First-principles data

HSE06-D3(BJ)//r2SCAN+rVV10 with a ωB97M-V cluster correction run on SiO2(101) surface in the α-cristobalite phase with a silanol number of 4.9 OH/nm² (single silanols), etch step (*O)2SiF2 + COF2(g) → (*O)SiF3 + *OCOF (COF2 breaking the Si-O back bond; once the site has reacted with 1 HF), 1.63 nm² cell (remark: not checked against measurements) finished: adsorption energy E_ads before reaction (negative = exothermic) = -0.40 eV, energy of the product state with respect to the non-interacting reactants = -0.16 eV